Computed values

GaAl3P3As (space group Pmm2) was studied in r²SCAN, where its lowest optical phonon at the zone centre (negative if imaginary) equals 90.93 cm⁻¹, its mean lattice thermal conductivity at 300 K equals 46.85 W/(m K) and its mean lattice thermal conductivity at 300 K with a single isotope of each element equals 47.64 W/(m K).

In2GaAlP4 (space group R3m) was studied in r²SCAN, where its lowest optical phonon at the zone centre (negative if imaginary) equals 49.01 cm⁻¹, its mean lattice thermal conductivity at 300 K equals 36.50 W/(m K), its lattice thermal conductivity across the c axis at 300 K equals 41.09 W/(m K) and its mean lattice thermal conductivity at 300 K with a single isotope of each element equals 37.00 W/(m K).

Within HSE06, CaHOF (space group R3m) ((0001) biaxial strain, ε = -0.8%) is found to have a lowest optical phonon at the zone centre (negative if imaginary) of 240.0 cm⁻¹.

Within HSEsol, SnZrCl6 (space group R-3) (in the unit cell of SnZrBr6) is found to have a lowest optical phonon at the zone centre (negative if imaginary) of -39.62 cm⁻¹.

Within HSE06, CsNa2BiF6 (space group R3) is found to have a lowest optical phonon at the zone centre (negative if imaginary) of 58.41 cm⁻¹.

KNbF6 (space group Fm-3m) was studied in PBEsol, where its lowest optical phonon at the zone centre (negative if imaginary) equals 20.35 cm⁻¹.

BaCF (space group C2/m) ((001) biaxial strain, ε = -1.2%) was studied in r²SCAN, where its lowest optical phonon at the zone centre (negative if imaginary) equals 56.66 cm⁻¹, its mean electronic relative permittivity equals 2.810 and its long-wavelength refractive index (mean over directions) equals 1.676.

Within HSE06, CsHHfF6 (space group P1) (in the unit cell of TlHHfF6) is found to have a lowest optical phonon at the zone centre (negative if imaginary) of 30.23 cm⁻¹.

Within r²SCAN, MnInNO (space group Pmc21) (remark: not the ground state) is found to have a lowest optical phonon at the zone centre (negative if imaginary) of 69.54 cm⁻¹.

In2Ga5N7 (space group I-4m2) was studied in PBEsol, where its lowest optical phonon at the zone centre (negative if imaginary) equals 73.65 cm⁻¹.

Within PBEsol, SrRhSi (space group P4/nmm) is found to have a lowest optical phonon at the zone centre (negative if imaginary) of 96.09 cm⁻¹.

Within r²SCAN, Pt3Cd (space group Pm-3m) is found to have a lowest optical phonon at the zone centre (negative if imaginary) of 111.1 cm⁻¹.